{"compound": "triclinic Ba1 Br4 Pb1", "space_group": "P-1, triclinic", "method": "r²SCAN+rVV10", "crystal density [g/cm^3]": 4.825, "mean nearest-neighbor separation [angstrom]": 3.064, "average nearest-neighbor distance around Ba (CN = 6) [angstrom]": 3.207}
{"compound": "trigonal Pb1 S3 Sr2", "space_group": "P-3m1, trigonal", "method": "r2SCAN", "crystal density [g/cm^3]": 4.832, "mean nearest-neighbor separation [angstrom]": 3.010, "lattice constant a [angstrom]": 4.263, "length of lattice vector c [angstrom]": 10.45, "⟨d_NN⟩ (Sr site, 6-fold coordination) [angstrom]": 3.012}
{"compound": "rhombohedral Ga4 N2 P1 Sb1", "space_group": "R3m, rhombohedral", "method": "r2SCAN", "crystal density [g/cm^3]": 5.436, "mean nearest-neighbor separation [angstrom]": 2.159, "lattice constant a [angstrom]": 3.265, "length of lattice vector c [angstrom]": 45.63, "⟨d_NN⟩ (N site, 4-fold coordination) [angstrom]": 1.979}
{"compound": "orthorhombic Nb1 Ni1 Ti1", "space_group": "Ima2, orthorhombic", "method": "r2SCAN", "crystal density [g/cm^3]": 7.336, "mean nearest-neighbor separation [angstrom]": 2.537, "lattice constant a [angstrom]": 4.857, "unit-cell edge length b [angstrom]": 6.095, "length of lattice vector c [angstrom]": 6.100, "⟨d_NN⟩ (Ti site, 15-fold coordination) [angstrom]": 2.953}
{"compound": "tetragonal Ag1 Mg3 Ru2", "space_group": "P4/mmm, tetragonal", "method": "r2SCAN", "crystal density [g/cm^3]": 6.505, "mean nearest-neighbor separation [angstrom]": 2.717, "lattice constant a [angstrom]": 3.291, "length of lattice vector c [angstrom]": 9.027, "⟨d_NN⟩ (Ru site, 14-fold coordination) [angstrom]": 2.911}
{"compound": "HfV2C2N", "space_group": "P3m1", "method": "r2SCAN", "crystal density [g/cm^3]": 8.832, "mean nearest-neighbor separation [angstrom]": 2.124, "lattice constant a [angstrom]": 3.076, "length of lattice vector c [angstrom]": 7.306, "⟨d_NN⟩ (V site, 6-fold coordination) [angstrom]": 2.128}
{"compound": "In3GaS2Te4", "space_group": "P1", "method": "r2SCAN", "crystal density [g/cm^3]": 4.941, "mean nearest-neighbor separation [angstrom]": 2.495, "lattice constant a [angstrom]": 7.299, "unit-cell edge length b [angstrom]": 7.328, "length of lattice vector c [angstrom]": 8.255, "mean nearest-neighbor distance d_NN(In) [angstrom]": 2.420}
{"compound": "tetragonal Cu2 Mg3 Pt1", "space_group": "P4/mmm, tetragonal", "method": "r2SCAN", "crystal density [g/cm^3]": 7.150, "mean nearest-neighbor separation [angstrom]": 2.705, "lattice constant a [angstrom]": 3.120, "length of lattice vector c [angstrom]": 9.425, "⟨d_NN⟩ (Cu site, 14-fold coordination) [angstrom]": 2.886}
{"compound": "monoclinic ordered Sb₂Te₂Se₀.₅S₀.₅", "space_group": "P2/m, monoclinic", "method": "r²SCAN+rVV10", "crystal density [g/cm^3]": 6.048, "mean nearest-neighbor separation [angstrom]": 2.957, "lattice constant a [angstrom]": 7.240, "unit-cell edge length b [angstrom]": 4.176, "length of lattice vector c [angstrom]": 10.35, "lattice angle β of the conventional cell [°]": 103.5}
{"compound": "V5Os", "space_group": "Cmmm", "method": "r2SCAN", "crystal density [g/cm^3]": 9.313, "mean nearest-neighbor separation [angstrom]": 2.565, "lattice constant a [angstrom]": 4.239, "unit-cell edge length b [angstrom]": 8.941, "length of lattice vector c [angstrom]": 4.187, "⟨d_NN⟩ (Os site, 8-fold coordination) [angstrom]": 2.576}
{"compound": "orthorhombic Cd1 Pt5", "space_group": "Cmmm, orthorhombic", "method": "r2SCAN", "crystal density [g/cm^3]": 19.08, "mean nearest-neighbor separation [angstrom]": 2.781, "lattice constant a [angstrom]": 4.003, "unit-cell edge length b [angstrom]": 12.02, "length of lattice vector c [angstrom]": 3.937, "⟨d_NN⟩ (Cd site, 12-fold coordination) [angstrom]": 2.823}
{"compound": "rhombohedral Cs1 Sc1 Se2", "space_group": "R-3m, rhombohedral", "method": "r2SCAN", "crystal density [g/cm^3]": 4.743, "mean nearest-neighbor separation [angstrom]": 2.957, "lattice constant a [angstrom]": 4.049, "length of lattice vector c [angstrom]": 24.84, "⟨d_NN⟩ (Se site, 3-fold coordination) [angstrom]": 2.758}
{"compound": "cubic H6 K1 Rh1 Sr1", "space_group": "F-43m, cubic", "system": "+2% biaxial strain in the (110) plane", "method": "r2SCAN", "crystal density [g/cm^3]": 3.298, "mean nearest-neighbor separation [angstrom]": 1.897, "shortest bond length from K to its first coordination sphere [angstrom]": 2.720, "maximum first-shell K–neighbour separation r_max [angstrom]": 2.802, "strain perpendicular to the (110) plane [%]": -1.300}
{"compound": "rhombohedral Ge2 N8 Pb1 Si3", "space_group": "R-3m, rhombohedral", "method": "r2SCAN", "crystal density [g/cm^3]": 6.554, "mean nearest-neighbor separation [angstrom]": 1.915, "lattice constant a [angstrom]": 5.745, "length of lattice vector c [angstrom]": 14.59, "⟨d_NN⟩ (Pb site, 6-fold coordination) [angstrom]": 2.150}
{"compound": "orthorhombic Au1 Ir3", "space_group": "Cmmm, orthorhombic", "method": "r2SCAN", "crystal density [g/cm^3]": 21.53, "mean nearest-neighbor separation [angstrom]": 2.761, "lattice constant a [angstrom]": 5.531, "unit-cell edge length b [angstrom]": 7.789, "length of lattice vector c [angstrom]": 2.770, "⟨d_NN⟩ (Ir site, 12-fold coordination) [angstrom]": 2.763}
{"compound": "monoclinic Al2 Se2 Te3", "space_group": "Cm, monoclinic", "method": "r2SCAN", "crystal density [g/cm^3]": 4.642, "mean nearest-neighbor separation [angstrom]": 2.545, "lattice constant a [angstrom]": 11.09, "unit-cell edge length b [angstrom]": 6.780, "length of lattice vector c [angstrom]": 7.874, "lattice angle β of the conventional cell [°]": 134.1}